PBE+D3(BJ) gives a sheet of GaTe [R3m] (1 layer) a cleaving energy of 0.3 J m⁻².

DFT-PBEsol predicts that nitrogen-site oxygen (O_N) in delta-NW (biaxial ε∥ = +0.8% on (0001), 12.5% O) has an a-axis length of 2.866 Å, a c of 2.928 Å, an average distance from the impurity site to the 6 nearest atoms of 2.312 Å and a volume change per atom of 2.118 %.

PBE+rVV10L gives a nanosheet of rhombohedral Al2SSe [R3m] (layer number N = 1) a conduction band minimum below the vacuum level of 4.0 eV.

DFT (LDA) predicts that orthorhombic Ba5Cs4Na3 [Amm2] has a theoretical density of 2.960 g cm⁻³, a mean nearest-neighbor separation of 4.076 Å, an a-axis length of 13.04 Å, a b of 8.131 Å, a c of 13.63 Å and an average distance between Ba and its 6 nearest neighbours of 4.052 Å.

DFT-PBEsol predicts that WZ AsGa(11-20) surface (film 10.0 angstroms in thickness) has a conduction band minimum below the vacuum level of 3.9 eV. When AsGa (F-43m) is measured, the electron affinity is 4.07 eV (300 K).

WC predicts that nitrogen-site sulfur (S_N) (next to 3 Si) in hexagonal N8Si3Sn3 [P-6] (1 of 16 replaced) has a calculated largest gap near EF of 0.917 eV and a calculated E_LUMO − E_HOMO of 0.000 eV.

PET-OMat-S (machine-learned potential) gives B20 CoSi(001) surface [P213] (film 11.1 angstroms in thickness) a surface energy per unit area of 1.9 J m⁻².

vdW-DF2 gives iron-site cadmium (Cd_Fe) in α-BiFeO3 (1 of 6 replaced) (remark: doubtful: it includes the strain energy of another functional's geometry) a substitution energy E_sub of 1.6 eV.

DFT-r2SCAN predicts that neutral interstitial argon (Ar_i) in orthorhombic Ga2Se4Sr [Cccm] (28-site supercell, all Δμ = 0 relative to the elemental phases) has a defect formation energy of 0.6 eV.

DFT-PBE predicts that As substituting for O (site 2 of 2) in Al2CO [Ima2] (1 in 8) (remark: doubtful) has a net magnetic moment of the simulation cell (spin only) of 0.312 μB and a highest spin moment of any atom of 0.082 μB.

DFT-PBEsol predicts that t-Te(0001) surface (film 4.0 angstroms in thickness) has a work function φ of 4.2 eV. When Te (P3121) is measured, the work function is 4.7 eV (contact potential).

PET-OMAD-S+D3(BJ) (machine-learned potential) predicts that a nanosheet of monoclinic Bi3SbTe6 [Cm] (layer number N = 1) has a cleaving energy of 0.7 J m⁻².